Calculated properties

formula & system & theory & remark & dissociation energy at 0 K [eV] \\
\hline
the gas-phase dissociation SnF4(SMe2)⁻ → SnF3(SMe2) + F⁻ & - & ωB97M-V//ωB97X-D3(BJ) & not checked against measurements & 3.15 \\
the gas-phase dissociation SiCpCl⁻ (rearranged) → SiCp + Cl⁻ & - & ωB97M-V//ωB97X-D3(BJ) & not checked against measurements & 1.43 \\
gas-phase dissociation Ta(NtBu)Cl⁻ → Ta(NtBu)⁻ + Cl & - & ωB97M-V//ωB97X-D3(BJ) & not checked against measurements & 5.89 \\
the gas-phase dissociation InMe2(nBu)⁻ → InMe2⁻ + nBu & - & ωB97M-V//ωB97X-D3(BJ) & not checked against measurements & 1.60 \\
MoO$_{2}$Cl⁻(g) → MoOCl(g) + O⁻(g) & - & ωB97M-V//ωB97X-D3(BJ) & not checked against measurements; unsure, as CCSD(T) disagrees; a ground state's spin is unsure & 7.15 \\
Ga⁺ formation from Ga(O$_{2}$CH)⁺ via O$_{2}$CH loss in the gas phase & - & ωB97M-V//ωB97X-D3(BJ) & not checked against measurements & 1.37 \\
dissociation of GeOBr$_{2}$⁻ into GeBr$_{2}$⁻ and O in the gas phase & - & ωB97M-V//ωB97X-D3(BJ) & not checked against measurements & 4.30 \\
the gas-phase dissociation dmae⁺ (rearranged) → CH2NMe2 + HCHO⁺ & parent molecule: 2-dimethylaminoethoxyl radical & ωB97M-V//ωB97X-D3(BJ) & not checked against measurements & 6.08 \\
gas-phase dissociation AlMe2(StBu)⁻ → AlMe2 + StBu⁻ & - & ωB97M-V//ωB97X-D3(BJ) & not checked against measurements & 2.07 \\
the gas-phase dissociation WCl5(SMe)⁺ (rearranged) → WCl5⁺ + SMe & - & ωB97M-V//ωB97X-D3(BJ) & not checked against measurements & 1.60 \\
the gas-phase dissociation MoOS2⁻ → MoOS + S⁻ & - & ωB97M-V//ωB97X-D3(BJ) & not checked against measurements; unsure, as CCSD(T) disagrees & 5.50 \\
dissociation of WH$_{2}$F$_{2}$⁻ into WH$_{2}$F⁻ and F in the gas phase & - & ωB97M-V//ωB97X-D3(BJ) & not checked against measurements; a ground state's spin is unsure & 5.76 \\